{"compound": "(100) LaNiAs2 surface", "space_group": "P4/nmm, #129", "system": "film thickness 7.9 Å", "method": "mBEEF", "work function [eV]": 3.7}
{"compound": "TeOF2", "space_group": "Pca2_1, #29", "system": "N(O), N doping level: 25%", "method": "optB88-vdW", "net spin moment of the cell [μB]": 1, "largest spin moment on one atom [μB]": 0.558}
{"compound": "GaAl3As4", "space_group": "I-42m, #121", "system": "V(As)⁰, 32-atom supercell, referenced to the pure elements", "method": "MACE-MPA-0 (machine-learned potential)", "formation energy [eV]": 3.3}
{"compound": "LaPdAuAg", "space_group": "R3m, #160", "system": "V(Au)⁰, 32-atom supercell", "method": "r2SCAN", "density of states within about 0.4 eV of the Fermi level [states/eV per atom]": 0.401}
{"compound": "Sc4CdZnO8", "space_group": "F-43m, #216", "system": "V(O)⁰ (next to 1 Cd and 3 Sc), 28-atom supercell", "method": "N12-SX", "calculated widest gap near the Fermi level [eV]": 2.869, "calculated gap between filled and empty levels [eV]": 2.869}
{"compound": "tetragonal Nb4N3", "system": "Ag(Nb) (5-fold site), substitution level 1/20", "method": "r2SCAN", "substitution energy [eV]": 3.2}
{"compound": "Sn4GeS5Se5", "space_group": "Cm, #8", "system": "2D sheet, layer count 2", "method": "HISS+SOC", "calculated band gap [eV]": 1.3}
{"compound": "Li2RhGa", "space_group": "F-43m, #216", "method": "HSE06", "density of states within about 0.4 eV of the Fermi level [states/eV per atom]": 0.243}
{"compound": "(010) CdZn3S4 surface", "space_group": "Cm, #8", "system": "film thickness 5.8 Å", "method": "r2SCAN+SOC", "remark": "doubtful: it includes the strain energy of another functional's geometry", "surface energy [J/m2]": 0.5}
{"compound": "CoAl11", "space_group": "P-3m1", "system": "neutral B interstitial, 48-atom cell", "method": "HSE12s", "density of states within about 0.4 eV of the Fermi level [states/eV per atom]": 0.332, "spin polarisation near the Fermi level [%]": 4.26, "largest spin moment on one atom [μB]": 1.867}
{"compound": "Th2S2SeH2", "space_group": "R-3m", "system": "sheet, 3 layers", "method": "rVV10", "electron affinity [eV]": 4.6}
{"compound": "Hf2Ga2Al", "space_group": "P4/mbm, #127", "system": "Sc(Hf), substitution level 1/16", "method": "r2SCAN", "density of states within about 0.4 eV of the Fermi level [states/eV per atom]": 0.387}
{"compound": "Tl2Cu2ZrS4", "space_group": "C2/m, #12", "system": "V(S)⁰ (3-fold site), 27-atom supercell", "method": "r2SCAN", "remark": "doubtful: the result may have an error that comes from the set-up or the analysis", "mean outward shift of the defect site's first shell of neighbours [Å]": -0.510}
{"compound": "MoFe4", "space_group": "I4/mmm, #139", "method": "r2SCAN", "remark": "doubtful", "net magnetic moment [μB/atom]": 1.9}
{"compound": "Mg5In6Al", "space_group": "Immm, #71", "method": "PBEsol", "density of states within about 0.4 eV of the Fermi level [states/eV per atom]": 0.409}
{"compound": "magnesium cyanamide (MgCN2)", "space_group": "R-3m, #166", "method": "HSE06", "calculated widest gap near the Fermi level [eV]": 5.091, "calculated gap between filled and empty levels [eV]": 5.091}